Calculated properties

A neutral Nb-on-Bi antisite (Nb_Bi) in Bi1 Nb1 O4 [I4_1/a] (supercell size: 24 atoms, reference: pure elements) was studied in DFT-PBEsol, where its formation energy equals -0.66 eV.
Ir on the Rh site (Ir_Rh) in Ca1 Ge4 Rh4 Y1 [Cmmm] (1 out of 12) was studied in DFT-HSE06, where its ΔE_sub equals 0.39 eV.
Hf on the vanadium site (Hf_V) in F1 O4 V1 Zr1 [C2/m] (1 out of 4) was studied in v2-sregTM, where its net spin magnetic moment per cell equals 1.006 μB and its largest local magnetic moment (spin contribution) equals 0.363 μB.
Within DFT-PBEsol, the (110) surface plane of Al9 Nb2 Ta1 [C2/m] (10.5 Å thick film) is found to have a N(E) within ~0.2 eV of E_F of 0.406 states/eV per atom.
The (10-10) surface plane of Ge1 Ni4 Si1 Sr2 [P-3m1] (10.5 Å thick film) was studied in HISS (remark: doubtful: it includes the strain energy of another functional's geometry), where its specific surface energy equals 1.40 J m⁻².
Within DFT-r2SCAN, a neutral Sr vacancy in SrMgRh4 [F-43m] (24-atom cell) is found to have a mean outward displacement of first-shell atoms from the defect site of -0.196 Å and a largest displacement of a host atom of 0.384 Å.
Within PET-OMAD-S (machine-learned potential), Nb5C2 [C2/c] is found to have a formation enthalpy of -0.40 eV atom⁻¹.
Within DFT (LDA), a neutral Ir monovacancy (V_Ir) in Ag1 C1 Ca2 Ir1 [P4/mmm] (supercell size: 30 atoms, reference: pure elements) is found to have a formation energy of 3.95 eV.
A neutral Cu vacancy (site 1 of 2) in NbCu2 [P63/mmc] (36-atom cell, Cu-rich) was studied in DFT-r2SCAN, where its formation energy equals 1.55 eV.
Within DFT-r2SCAN, Ir1 Li2 Na2 O4 [C2/m] is found to have a magnetic moment per atom of 0.11 μB/atom.
Within DFT-r2SCAN, a neutral N vacancy (site 4 of 6) in Ga3AlN3As [Pm] (32-atom cell) is found to have a N(E) within ~0.4 eV of E_F of 0.093 states/eV per atom.
A neutral Pd vacancy (site 4 of 4) in V2Pd9Bi [P4/mmm] (24-atom cell) was studied in DFT-r2SCAN, where its mean outward displacement of first-shell atoms from the defect site equals -0.032 Å and its largest displacement of a host atom equals 0.176 Å.
Within DFT-HSE06, a (110) thin film of Al1 Au2 (thickness of about 10 Å, with substitution of the outermost Au by Hg) (remark: doubtful) is found to have a N(E) within ~0.2 eV of E_F of 0.209 states/eV per atom.
Within DFT-HSE06, a neutral Rh monovacancy (V_Rh) in Mg6 Pt1 Rh1 [C2/m] (periodic cell with 32 atoms) is found to have a N(E) within ~0.4 eV of E_F of 0.293 states/eV per atom.
Within HSE12+SOC, a (100) thin film of Au1 P1 Sr1 (around 8 Å in thickness, indices relative to the ordered structure's axes, outermost Au exchanged for Ag) is found to have an electron affinity of 3.09 eV.
Within DFT-PBEsol, Co1 Fe1 Pd4 [P4/mmm] is found to have a N(E) within ~0.2 eV of E_F of 0.859 states/eV per atom, a spin polarisation in the vicinity of the Fermi level of -62.99 %, a Hill shear modulus of 84.75 GPa, a VRH Young's modulus of 223.1 GPa, an elastic stiffness constant C11 of 344.0 GPa and an elastic stiffness constant C12 of 92.34 GPa.